TiMo3S6Se2 in Pmm2 by rVV10 => N(E) within ~0.4 eV of E_F 0.406 states/eV per atom
ordered Mg0.2Hg0.4Zn0.4Se in I-4m2, (100) surface plane, 8.3 Å film by DFT-HSE06 => E_vac − E_CBM 4.09 eV
Mg2InCr3S8 in R-3m, Cl at the S position (next to 3 Cr and 1 Mg), 1 in 16 by PET-OMat-S (machine-learned potential) (remark: not the ground state) => energy of substitution -0.17 eV
CaPd12Sn3 in P4/mmm, Pb at the Sn position (site 2 of 2), 1 in 6 by DFT-HSE06 => N(E) within ~0.4 eV of E_F 0.284 states/eV per atom
MnPt2Cu5 in Pbam, neutral Pt vacancy, 32-atom cell by BEEF-vdW => N(E) within ~0.4 eV of E_F 0.338 states/eV per atom, net magnetic moment of the simulation cell (spin only) 0.067 μ_B, largest atomic spin magnetic moment 3.825 μ_B
K2SrNiN6O12 in Fm-3, neutral antisite Sr on the K sublattice, 44-atom cell by TASK => net magnetic moment of the simulation cell (spin only) 5 μ_B, largest atomic spin magnetic moment 1.487 μ_B
BaV2F12 in P1, isolated sheet, 2 layers by SG4 => E_vac − E_VBM 9.75 eV
Ga3Al2P2As3 in Cm, neutral As vacancy (next to 3 Al and 1 Ga), 30-atom cell by r²SCAN+D4 => net magnetic moment of the simulation cell (spin only) 1 μ_B, largest atomic spin magnetic moment 0.124 μ_B
ScPdNi4 in F-43m, neutral antisite Pd on the Ni sublattice, 24-atom cell by DFT-r2SCAN => average outward displacement of the defect's nearest neighbors 0.064 Å, maximum host-atom displacement 0.079 Å
Ti2Mo2N3 in I4/mmm by SevenNet-l3i5 (machine-learned potential) => C44 51.88 GPa, ν (Hill average) 0.326, longitudinal sound speed in the polycrystalline material 6.729 km/s, v_t (polycrystal) 3.421 km/s, θ_D from the mean sound velocity 514.2 K
SrNi4In2 in I4/mcm by MACE-MPA-0 (machine-learned potential) => Hill-averaged shear modulus G_H 27.79 GPa, Young's modulus E in the Hill approximation 73.76 GPa, C11 108.4 GPa, C12 46.60 GPa, C13 49.26 GPa, C33 136.2 GPa
FeNi2B2 in C2/m by DFT-PBEsol => net magnetization 0.38 Bohr magnetons per atom
PdAg3 in P6_3/mmc, Li at the Ag position, 1 in 18 by AM05 => N(E) within ~0.4 eV of E_F 0.282 states/eV per atom
Sr3CaPt2Pd in R3m by DFT (LDA) (remark: doubtful: it includes the strain energy of another functional's geometry) => formation energy per atom -0.65 eV per atom
ScTaFe4 in F-43m, neutral antisite Ta on the Sc sublattice, 24-atom cell by SOGGA => N(E) within ~0.4 eV of E_F 0.960 states/eV per atom, near-E_F spin polarization -10.66 %, net magnetic moment of the simulation cell (spin only) 26.08 μ_B, largest atomic spin magnetic moment 1.898 μ_B
Fe2Pd in Fd-3m by DFT-r2SCAN => N(E) within ~0.4 eV of E_F 0.524 states/eV per atom, near-E_F spin polarization -49.63 %, largest atomic spin magnetic moment 2.864 μ_B
Fe2Zr3Si4 in C2/m by DFT-PBEsol => N(E) within ~0.2 eV of E_F 0.521 states/eV per atom, Hill-averaged shear modulus G_H 103.5 GPa, Young's modulus E in the Hill approximation 258.2 GPa, ν (Hill average) 0.248, longitudinal sound speed in the polycrystalline material 7.120 km/s, v_t (polycrystal) 4.120 km/s
La3Au2 in Fmmm by MACE-MPA-0 (machine-learned potential) => C44 18.15 GPa, ν (Hill average) 0.331, longitudinal sound speed in the polycrystalline material 2.779 km/s, v_t (polycrystal) 1.398 km/s, θ_D from the mean sound velocity 151.9 K
Hf2Pt3Se5Te5 in P1, neutral Li interstitial defect, 30-atom cell by r²SCAN+D3(BJ) => maximum host-atom displacement 0.049 Å
Pt5Cu3 in R-3m, neutral vacancy on the Pt sublattice (site 2 of 3), 32-atom cell by r²SCAN+SOC => N(E) within ~0.4 eV of E_F 0.657 states/eV per atom
Fe2Pd6Ag in C2/m, (100) surface plane, 8.1 Å film by HSE12s (remark: doubtful: it includes the strain energy of another functional's geometry) => E_surf 1.55 J/m2
YCuSTe in P2_1/c by DFT-HSE06 => calculated E_g 1.20 eV
Ca4IrO6 in R-3c, In substituting for Ir, 1 in 4 by DFT-r2SCAN => energy of substitution -1.34 eV
Ca2Zn4In3Ga in P-4m2, neutral Ga-on-In antisite (5-fold site), 30-atom cell, from the pure elements by optPBE-vdW (remark: doubtful: it includes the strain energy of another functional's geometry) => E_f -0.47 eV
MgLaCuGa2 in I-4m2, (100) surface plane, 4.3 Å film by DFT-PBEsol => N(E) within ~0.2 eV of E_F 0.905 states/eV per atom
Au2In2SnBi in R3m, (11-20) surface plane, 9.3 Å film by DFT-HSE06 => work function φ 4.21 eV
Sr6PdNi in P-31c, neutral antisite Ni on the Pd sublattice, 32-atom cell, from the pure elements by optB88-vdW (remark: doubtful: it includes the strain energy of another functional's geometry) => E_f 1.66 eV
Li2Ba2SbBi in P-6m2, (11-20) surface, 4.9 Å film by DFT-r2SCAN => E_surf 0.55 J/m2
Mg2RuPt9 in P4/mmm, Au at the Pt position (site 3 of 4), 1 in 18 by r²SCAN+SOC => N(E) within ~0.4 eV of E_F 0.861 states/eV per atom
Fe5Co4 in I4/mmm, (100) surface, 8.4 Å film by DFT-r2SCAN => E_surf 2.89 J/m2
Sc2TeSe in P-6m2, (11-20) surface, 9.7 Å film by HISS => calculated E_g 0.00 eV
SrCu4Ga4 in I4/m by PET-OMat-S (machine-learned potential) => Hill-averaged shear modulus G_H 24.07 GPa, Young's modulus E in the Hill approximation 64.63 GPa, C11 97.81 GPa, C12 71.87 GPa, C13 34.70 GPa, C33 136.9 GPa